{"compound": "tetragonal CdTeMoO6", "space_group": "P-42_1m", "method": "rev-vdW-DF2", "electron effective mass m* [m0]": 1.56}